Calculated properties

With DD-PBE0 on HSE06 geometries, we obtain for C on N's site next to Ti on Al's site in wurtzite AlN (P63mc) (charge +1, spin 1/2, about C3v symmetry, nucleus: Al with 4 N at 1.89 to 1.90 Å, 4.32 Å from the atom with the most spin, mean of 6 alike) (remark: the sign means little, as η is near 1) a ²⁷Al CQ of 1.20 MHz.